Crystal  Symmetry  Case  Functional  Remark  Result
Ir3In7  Im-3m, No. 229  Ni incorporated on the Ir sublattice, 1 out of 12  DFT-r2SCAN  -  substitution energy 0.06 eV
Ca2LaRh  Cmcm  Ru substituting for Rh, 1 in 6  OFR2  -  density of states within about 0.4 eV of the Fermi level 0.745 states/eV per atom
La2PdCu3Sn4  C222  Bi substituting for Sn (site 2 of 3), 1 in 12  DFT-PBEsol  -  density of states within about 0.4 eV of the Fermi level 0.433 states/eV per atom
HfAu5 (010)  Cmmm, No. 65  6.0 Å thick film  SevenNet-l3i5 (machine-learned potential)  doubtful  surface energy 0.78 J/m²
Bi3Sb3Se2Te7  Cm, No. 8  As incorporated on the Se sublattice (next to 1 Bi and 2 Sb), 1 out of 6  r2SCAN+rVV10  -  theoretical widest gap near the Fermi level 0.497 eV; theoretical gap between filled and empty levels 0.000 eV
Mg5PdIn  P4/mmm, No. 123  Cd incorporated on the In sublattice, 1 out of 4  DFT-PBEsol  -  density of states within about 0.4 eV of the Fermi level 0.369 states/eV per atom
Pt4AgCu5  P4/mmm, No. 123  -  HISS  -  density of states within about 0.2 eV of the Fermi level 0.308 states/eV per atom
YIrAsO  P4/nmm, No. 129  neutral Ir vacancy, 32-atom cell, chemical potentials of the pure elements  DFT-PBEsol  -  defect formation energy 0.30 eV
Ba3Se2Po  P-3m1, No. 164  neutral H at an interstitial site, calculated in a cell of 24 atoms  DFT-r2SCAN  -  net spin moment of the cell 1 μB
CrSnO2  P63/mmc  -  DFT-HSE06  doubtful  density of states within about 0.4 eV of the Fermi level 0.110 states/eV per atom
LuBiO4 (001)  P2/c, No. 13  10.8 Å thick film  DFT-PBEsol  -  surface energy 1.21 J/m²
Pt8Pd  I4/mmm, No. 139  -  BEEF-vdW  doubtful: it includes the strain energy of another functional's geometry  energy of formation 0.01 eV per atom